First-principles data

DFT-HSE06 run on monoclinic Pt3Pd2Ga [C2/m] finished: theoretical band gap E_g = 0.00 eV
r2SCAN+D3(BJ) run on AlB2-type YB2 [P6/mmm] finished: theoretical band gap E_g = 0.00 eV [experiment: band gap = 0 eV (metallic, no gap)]
r2SCAN+SOC run on tetragonal Zr8Cu [I4/mmm] finished: theoretical band gap E_g = 0.00 eV
DFT-r2SCAN run on trigonal Zr3VIn2C2 [P3m1] finished: theoretical band gap E_g = 0.00 eV
DFT-PBEsol run on rhombohedral Mo3PdSe8 [R-3] finished: theoretical band gap E_g = 0.00 eV
SCAN run on tetragonal MgCoNi2N [P4/mmm] finished: theoretical band gap E_g = 0.00 eV
DFT-HSE06 run on tetragonal Mo8Cr [I4/mmm], (110)-oriented surface, slab thickness = 13.1 Å finished: theoretical band gap E_g = 0.00 eV
HSEsol run on orthorhombic GaAl4PAs4 [Imm2], (010)-oriented surface, slab thickness = 10.0 Å finished: theoretical band gap E_g = 1.49 eV